## RuO2 [P42/mnm], S migration by the interstitial mechanism, in the fastest direction, nearly isotropic
r2SCAN+rVV10 + harmonic transition-state theory on rescaled r2SCAN geometries and vibrations results
remark: not checked against measurements; run without spin, though r2SCAN would give the crystal moments; a lower path may have been missed; most of the impurity would be trapped at vacancies, so a measured diffusivity would be lower
log10 of the diffusivity in m²/s (100 °C): -27.9
log10 of the diffusivity in m²/s (400 °C): -18.3
log10 of the diffusivity in m²/s (800 °C): -13.8
activation energy of diffusion (Arrhenius slope at 400 °C): 1.60 eV
log10 of the diffusion prefactor D0 in m²/s (400 °C): -6.3

## BaF2 (barium fluoride) [Fm-3m, #225], fluorite-type structure, in shear on (001) along [110], other stresses relaxed
r2SCAN meta-GGA results
remark: on a k-mesh that may miss the band edges; past the first instability in r2SCAN
calculated band gap (at 24.5% shear strain): 7.21 eV
calculated band gap (at 28% shear strain): 7.15 eV
calculated band gap (at 31.5% shear strain): 7.07 eV

## amorphous GaZnO_x (Ga/Zn = 5/1), Ga atom (bonded to 4 O; 2.87 Å from the defect) at interstitial H (charge +1; as a hydroxyl; nearest metals Ga at 2.4 Å, Ga at 2.4 Å, Ga at 2.5 Å, Ga at 2.9 Å and Zn at 3.1 Å)
r2SCAN meta-GGA results
remark: such values missed their lab check; a learned potential made the glass
quadrupole coupling C_Q of ⁷¹Ga: 10.0 MHz
field-gradient asymmetry η: 0.54

## ZrSiO4 (zirconium silicate) [I41/amd, #141], complex of a F dopant on an O site and an Y dopant on a Zr site, in its lowest form at each charge
HSEsol results
remark: not checked against measurements
lowest principal value of the elastic dipole (positive if it expands the crystal) (charge 0): 9.7 eV
middle principal value of the elastic dipole (positive if it expands the crystal) (charge 0): 11.1 eV
highest principal value of the elastic dipole (positive if it expands the crystal) (charge 0): 14.6 eV

## I in place of one Si atom 5.0 Å below the Si/Ti-terminated TiSi(210) surface, axes b < c < a
RPBE on rescaled rev-vdW-DF2 geometries results
remark: the same calculation in rev-vdW-DF2 missed its lab check on pure metals
substitution energy (I taken from gaseous HI minus ½ H2, Si returned to solid Si): 4.41 eV

## non-crystalline Ga2O3, O atom (bonded to 3 Ga; 2.63 Å from the defect) at an O vacancy holding one H (charge +1; as H on metal; the missing O was bonded to 3 Ga; nearest metals Ga at 1.6 Å, Ga at 2.8 Å, Ga at 3.0 Å, Ga at 3.1 Å and Ga at 3.3 Å)
r2SCAN meta-GGA results
remark: such values missed their lab check; a learned potential made the glass
quadrupole coupling C_Q of ¹⁷O: 5.33 MHz
field-gradient asymmetry η: 0.57

## Si4O5N2-on-silicon system with (001) substrate orientation, Si atom (bonded to 2 O at 1.62 to 1.64 Å and 2 N at 1.70 to 1.78 Å; bonded to the added O; 3.5 Å into the amorphous Si4O5N2 from the interface) at an N dangling bond (backed by two Si) with O in place of the N (charge 0; 3.6 Å into the amorphous Si4O5N2 from the interface) in a stack
HSE06 hybrid DFT results
remark: one small model of the interface
intrinsic-atomic-orbital (IAO) charge of Si (ground state): 1.65 e

## Ta4N5 [I4/m], O migration by the interstitial mechanism
PBEsol on rescaled r2SCAN geometries results
remark: not checked against measurements
migration barrier for diffusion along [001] (without zero-point energy): 1.82 eV
migration barrier for diffusion along [001] (with zero-point energy from r2SCAN): 1.80 eV

## fluorinated m-HfO2(-111) with 18.3 F/nm², ligand transfer F* + SiFCl3 → Cl* + SiF2Cl2, which hands Cl to a top Hf atom (originally bonded to 5 F and 3 O), 1.31 nm² cell
transition-state theory on r2SCAN+rVV10 results
remark: this method missed its lab check on barriers; the barrier may be largely the molecule's release from another site; the products lie above the transition state; the starting site has a lower form; the surface is metastable, as it has a lower form
log10 of the rate of crossing the barrier in s⁻¹ (from the gas at 1 Torr, per free site, 150 °C): -7.4
log10 of the rate of crossing the barrier in s⁻¹ (from the gas at 1 Torr, per free site, 250 °C): -6.0
log10 of the rate of crossing the barrier in s⁻¹ (from the gas at 1 Torr, per free site, 350 °C): -5.0
log10 of the rate constant of crossing the barrier in s⁻¹ (from the adsorbed state, 150 °C): -1.9
log10 of the rate constant of crossing the barrier in s⁻¹ (from the adsorbed state, 250 °C): 0.6
log10 of the rate constant of crossing the barrier in s⁻¹ (from the adsorbed state, 350 °C): 2.4

## diffusion of Zr in the plane of the coincidence interface of Cu(111) with Si-terminated 3C-SiC(111), matched at 13:9 surface cells, rotated by 13.9°, SiC strained by -1.4% and -1.4%
RPBE results
remark: the same calculation in r2SCAN missed its lab check; an idealized interface; may depend on the cell's width
segregation energy from its most stable site in bulk Cu (negative if bound): -1.04 eV

## m-zirconia, Tc dopant on a Zr site, charge -1, spin 1, about C1 symmetry, nucleus: Zr with 7 O at 2.06 to 2.28 Å, 3.34 Å from the atom with the most spin
HSE06 hybrid DFT results
remark: hardly checked against measurements for such a metal; the isotropic part is numerically unsure by about 3 MHz; the isotropic part lacks core polarization
principal ⁹¹Zr hyperfine value (smallest in size): -3.60 MHz
principal ⁹¹Zr hyperfine value (middle in size): -3.97 MHz
principal ⁹¹Zr hyperfine value (largest in size): -5.15 MHz

## a single Ge adatom on θ-TaN(0001), with a full layer of NH in the places of the next N
r2SCAN+rVV10 results
remark: this method missed its lab check on barriers; the program warned about an electronic state; the slab's magnetism may be an artefact; an idealized termination
hopping diffusion barrier in the easiest direction: 0.536 eV